Computed values

HISS run on Hf2V2C3 (C2/m) finished: calculated Eg = 0.00 eV